DFT results

We ran SevenNet-l3i5 (machine-learned potential) on RuSi2 (space group P4/mmm, No. 123) (remark: without LO-TO splitting) and found that its highest Γ-point phonon frequency is 471 cm^-1.
When YCuAl (space group P-62m, No. 189) is calculated with SevenNet-0 (machine-learned potential), the enthalpy of formation is -0.47 eV/atom.
We ran DFT (PBEsol) on CsTaN2 (space group I-42d, No. 122) (remark: without LO-TO splitting) and found that its highest Γ-point phonon frequency is 1079 cm^-1.
When Sr2AuSi (space group Amm2, No. 38) is calculated with vdW-DF3-opt1 (remark: doubtful: it includes the strain energy of another functional's geometry), the enthalpy of formation is -0.59 eV/atom.
We ran Stillinger-Weber (force field) on CdHg3Zn4Te8 (space group P3m1, No. 156) and found that its mean atomic volume is 30.9 Å3/atom.
We ran hybrid DFT (HSE06) on Sn2HfSiO8 (space group C2/m, No. 12) and found that its calculated min. direct gap is 4.269 eV.
We ran DFT (PBEsol) on TmBi2S4Br (space group P4/mmm, No. 123) and found that its calculated bandgap energy is 0.00 eV.
When BaHfAs2O8 (space group C2/m, No. 12) is calculated with DFT (r2SCAN), the maximum first-shell O–neighbour separation r_max is 1.702 Å.
When ordered Sn0.6Si0.4 (space group Imm2, No. 44) (-1% uniaxial strain along [010]) is calculated with DFT (r2SCAN), the calculated bandgap energy is 0.00 eV.
When C15 TaCr2 (+2.25% biaxial strain in the (111) plane) is calculated with PET-OMat-S (machine-learned potential), the E(ε) − E(0) is 14.13 meV per atom and the direction-averaged in-plane stress σ_ip (positive for tension) is 7.141 GPa.
When Pb6Se4S (space group C2, No. 5) is calculated with DFT (r2SCAN), the highest Γ-point phonon frequency of the simulation cell is 179.2 cm^-1 and the mixing energy relative to Pb6S5 and Pb6Se5 in the C2/m structure is 5.022 meV per atom.
When Lu3GaC2F4 (space group Cm) is calculated with DFT (PBEsol), the frequency of the lowest Γ-point optical mode (negative values denote imaginary frequencies) is -106.3 cm^-1, the average high-frequency dielectric constant is 5.327 and the polarization-averaged long-wavelength refractive index is 2.308.
When YAuZn2Ge (space group I4mm, No. 107) is calculated with OFR2 (remark: doubtful: it includes the strain energy of another functional's geometry), the enthalpy of formation is -0.56 eV/atom.
We ran hybrid DFT (HSE06) on Sc3SbGa4O12 (space group P2) and found that its highest Γ-point phonon frequency of the simulation cell is 779.8 cm^-1.
We ran hybrid DFT (HSE06) on BaPt4Cd (space group F-43m, No. 216) (-1% biaxial strain in the (001) plane) and found that its mean atomic volume is 19.3 Å3/atom.
We ran LAK on WAg5 (space group R32) (remark: doubtful: the cells may be in different spin or electronic states, so their differences needn't come from the stated change) and found that its electronic DOS in a window of about ±0.2 eV centered on the Fermi energy is 0.839 states/eV per atom.
We ran PET-OMAD-S (machine-learned potential) on MgHg2Te3 (space group P3m1, No. 156) and found that its orientation-averaged phonon thermal conductivity at 300 K is 0.756 W/mK, its lattice contribution to the thermal conductivity normal to the c axis at 300 K is 0.890 W/mK, its lattice contribution to the c-axis thermal conductivity at 300 K is 0.486 W/mK and its κ_l,avg (300 K, no isotope scattering) is 0.758 W/mK.
When Nb2VMo (space group Fm-3m, No. 225) is calculated with BEEF-vdW, the bulk modulus is 192 GPa.
When wurtsalt ZnZrN2 is calculated with PBEsol on HSE06 bands + spin-orbit coupling, the one-third of the trace of the hole mobility tensor at 300 K is 109.8 cm²/(V s), the in-plane (ab) hole mobility at 300 K is 137.7 cm²/(V s), the μ_h,c (300 K) is 54.11 cm²/(V s), the ⟨μ_h⟩ in the strained plane (300 K) is 137.7 cm²/(V s) and the μ_h,⊥ (⊥ to strained plane, T = 300 K) is 54.11 cm²/(V s).
We ran DFT (PBEsol) on ScAgTe2 (space group P-3m1) and found that its mean atomic volume is 25.1 Å3/atom.
When TaNbPt2S6Se2 (space group Cm, No. 8) (-1.5% biaxial strain in the (001) plane) is calculated with rVV10, the electronic DOS in a window of about ±0.4 eV centered on the Fermi energy is 0.404 states/eV per atom, the E(ε) − E(0) is 3.044 meV per atom and the direction-averaged in-plane stress σ_ip (positive for tension) is -1.659 GPa.
When TaBiO5 (space group C2/c, No. 15) is calculated with DFT (PBEsol), the hole effective mass (harmonic mean over directions) is 2.619 m_0.
We ran PET-OMat-S (machine-learned potential) on Hf4Nb4MgIn (space group Cmmm) and found that its enthalpy of formation is -0.06 eV/atom.
We ran DFT (PBEsol) on Pb3Sn2SeTe4 (space group I4mm) and found that its mean atomic volume is 31.5 Å3/atom.